With DFT (PBEsol), we obtain for IrRhCu6 (P-6m2) (+2.4% biaxial strain in the (0001) plane) a volume of 12.4 Å³ per atom. Calculations on Ba2SnTiO6 (P4mm) (started as Pm) with DFT (r2SCAN) yield a volume of 13.6 Å³ per atom.